Computed values

Task: estimate the r2SCAN-L result for PdSr2 [I4/mmm].
Answer: electronic density of states near the Fermi level (within about 0.2 eV) 0.590 states/eV per atom and mean magnitude of the group velocity on the Fermi surface 4.157 10⁵ m/s

Task: estimate the r2SCAN+SOC result for Ti4PAsBiSb [P2/m].
Answer: electronic density of states near the Fermi level (within about 0.2 eV) 0.648 states/eV per atom

Task: estimate the DFT-PBEsol result for YTa2Si2C [P4/mmm].
Answer: electronic density of states near the Fermi level (within about 0.2 eV) 0.441 states/eV per atom, arithmetic mean of the Voigt and Reuss shear moduli 87.51 GPa, polycrystalline Young's modulus (Hill) 224.4 GPa, C11 385.3 GPa, C12 71.73 GPa and C13 104.3 GPa

Q: What does DFT-r2SCAN give for Gd2N [R-3m]?
A: The electronic density of states near the Fermi level (within about 0.2 eV) is 0.575 states/eV per atom, the mean magnitude of the group velocity on the Fermi surface is 3.707 10⁵ m/s, the electron spin polarization in an energy window around EF is 18.65 % and the max. atomic spin moment ms is 7.156 Bohr magnetons.

Task: estimate the OFR2 result for AlGaNAs [P2221] ((010) biaxial strain, ε = +2%) (remark: doubtful: the average over energy may be far from the value at the Fermi level itself, and can even change the other way).
Answer: electronic density of states near the Fermi level (within about 0.2 eV) 0.157 states/eV per atom

Task: estimate the rMS-RPBEl result for L12 Ru3Nb [Pm-3m] (biaxially strained by -2.4% in the (111) plane, cell otherwise fixed).
Answer: electronic density of states near the Fermi level (within about 0.2 eV) 0.980 states/eV per atom, mean magnitude of the group velocity on the Fermi surface 5.331 10⁵ m/s, E_strained − E_unstrained 41.12 meV atom⁻¹ and average in-plane normal stress (+ tensile, − compressive) -19.68 GPa

Q: What does HISS give for Zn2PtSr [R-3m]?
A: The electronic density of states near the Fermi level (within about 0.2 eV) is 0.423 states/eV per atom and the mean magnitude of the group velocity on the Fermi surface is 6.940 10⁵ m/s.

Q: What does DFT-PBEsol give for nickel germanide [P4/nmm] ((110) biaxial strain, ε = -4.5%)?
A: The electronic density of states near the Fermi level (within about 0.2 eV) is 0.347 states/eV per atom, the mean magnitude of the group velocity on the Fermi surface is 5.411 10⁵ m/s, the E_strained − E_unstrained is 72.47 meV atom⁻¹ and the average in-plane normal stress (+ tensile, − compressive) is -22.42 GPa.

Q: What does optB86b-vdW+SOC give for Co2WVSb2 [P-4m2]?
A: The electronic density of states near the Fermi level (within about 0.2 eV) is 1.010 states/eV per atom, the max. atomic spin moment ms is 2.027 Bohr magnetons and the maximum absolute local orbital moment is 0.065 Bohr magnetons.

Task: estimate the DFT (LDA) result for FePdCu2 [P4mm] (+2% uniaxial strain along [100], other dimensions held).
Answer: electronic density of states near the Fermi level (within about 0.2 eV) 0.669 states/eV per atom, mean magnitude of the group velocity on the Fermi surface 3.871 10⁵ m/s, electron spin polarization in an energy window around EF -47.43 % and max. atomic spin moment ms 2.697 Bohr magnetons

Task: estimate the r2SCAN+rVV10 result for NiRhW2 [Pmm2].
Answer: electronic density of states near the Fermi level (within about 0.2 eV) 0.639 states/eV per atom and mean magnitude of the group velocity on the Fermi surface 4.467 10⁵ m/s

Task: estimate the HSE12 result for PbGe7 [P-4m2].
Answer: electronic density of states near the Fermi level (within about 0.2 eV) 0.008 states/eV per atom, arithmetic mean of the Voigt and Reuss shear moduli 47.25 GPa, polycrystalline Young's modulus (Hill) 114.2 GPa, C11 135.4 GPa, C12 18.80 GPa and C13 41.28 GPa

Q: What does AM05 give for AlTiHf2C4 [Pmmm]?
A: The electronic density of states near the Fermi level (within about 0.2 eV) is 0.325 states/eV per atom.

Q: What does LDA+U give for Fe2YSi2 [I4/mmm]?
A: The electronic density of states near the Fermi level (within about 0.2 eV) is 0.899 states/eV per atom.

Q: What does DFT-HSE06 give for RhPdCuAl [F-43m] (+1% biaxial strain in the (111) plane)?
A: The electronic density of states near the Fermi level (within about 0.2 eV) is 0.161 states/eV per atom, the mean magnitude of the group velocity on the Fermi surface is 10.03 10⁵ m/s, the E_strained − E_unstrained is 2.721 meV atom⁻¹ and the average in-plane normal stress (+ tensile, − compressive) is 3.263 GPa.

Q: What does TM give for InCu3Sb2 [I4/mmm]?
A: The electronic density of states near the Fermi level (within about 0.2 eV) is 0.385 states/eV per atom.

Q: What does WC give for BiSnCu4 [F-43m]?
A: The electronic density of states near the Fermi level (within about 0.2 eV) is 0.332 states/eV per atom.

Q: What does DFT-r2SCAN give for AgLiTi4 [P4/mmm]?
A: The electronic density of states near the Fermi level (within about 0.2 eV) is 0.651 states/eV per atom, the ħω_p (directional average) is 2.795 eV, the ab-plane unscreened plasma frequency is 2.665 eV, the c-axis Drude plasma frequency is 3.040 eV, the (ρλ)_avg over directions is 21.32 10⁻¹⁶ Ω m² and the product of resistivity and electron mean free path in the ab plane is 23.50 10⁻¹⁶ Ω m².

Q: What does DFT-r2SCAN give for AuRhSc2 [P4/mmm]?
A: The electronic density of states near the Fermi level (within about 0.2 eV) is 0.634 states/eV per atom and the mean magnitude of the group velocity on the Fermi surface is 5.172 10⁵ m/s.

Q: What does DFT (LDA) give for Ir6WTa [P-6m2]?
A: The electronic density of states near the Fermi level (within about 0.2 eV) is 0.428 states/eV per atom.

Task: estimate the DFT-HSE06 result for GaPt6Ge [I-42m].
Answer: electronic density of states near the Fermi level (within about 0.2 eV) 0.418 states/eV per atom

Task: estimate the DFT (LDA) result for Zn3AuIr2 [P4/mmm].
Answer: electronic density of states near the Fermi level (within about 0.2 eV) 0.282 states/eV per atom

Task: estimate the DFT-HSE06 result for GaHf4PC2 [P-6m2].
Answer: electronic density of states near the Fermi level (within about 0.2 eV) 0.269 states/eV per atom, arithmetic mean of the Voigt and Reuss shear moduli 122.0 GPa, polycrystalline Young's modulus (Hill) 293.9 GPa, C11 320.1 GPa, C12 79.71 GPa and C13 96.29 GPa

Q: What does LAK give for Co2ZrP2 [P-3m1]?
A: The electronic density of states near the Fermi level (within about 0.2 eV) is 0.816 states/eV per atom.

Task: estimate the DFT-r2SCAN result for IrPd7 [Fm-3m].
Answer: electronic density of states near the Fermi level (within about 0.2 eV) 1.608 states/eV per atom

Task: estimate the revTPSS result for SnAuPd [F-43m].
Answer: electronic density of states near the Fermi level (within about 0.2 eV) 0.465 states/eV per atom and mean magnitude of the group velocity on the Fermi surface 9.527 10⁵ m/s

Task: estimate the DFT-r2SCAN result for YSbSe [I4/mmm].
Answer: electronic density of states near the Fermi level (within about 0.2 eV) 0.054 states/eV per atom, arithmetic mean of the Voigt and Reuss shear moduli 39.69 GPa, polycrystalline Young's modulus (Hill) 100.9 GPa, C11 139.3 GPa, C12 69.27 GPa and C13 26.38 GPa

Task: estimate the DFT (LDA) result for AlRu2Sc2 [Immm] ((001) biaxial strain, ε = +1.6%).
Answer: electronic density of states near the Fermi level (within about 0.2 eV) 0.646 states/eV per atom

Task: estimate the MS1 result for TaMo5 [Cmmm].
Answer: electronic density of states near the Fermi level (within about 0.2 eV) 0.488 states/eV per atom

Q: What does DFT-HSE06 give for CdLa2O2 [I4/mmm]?
A: The electronic density of states near the Fermi level (within about 0.2 eV) is 0.445 states/eV per atom, the arithmetic mean of the Voigt and Reuss shear moduli is 24.47 GPa, the polycrystalline Young's modulus (Hill) is 63.90 GPa, the C11 is 113.8 GPa, the C12 is 42.92 GPa and the C13 is 36.08 GPa.

Task: estimate the optB88-vdW result for HfPSe [Immm].
Answer: electronic density of states near the Fermi level (within about 0.2 eV) 0.187 states/eV per atom

Q: What does DFT-r2SCAN give for MgZnY [P-62m]?
A: The electronic density of states near the Fermi level (within about 0.2 eV) is 0.923 states/eV per atom.